Simulation summary

PBE gives triclinic Pb3SnBa4S8 [P1] a ΔH_mix relative to BaSnS2 (P21/c) and BaPbS2 (P21/c) of 2.404 meV/atom.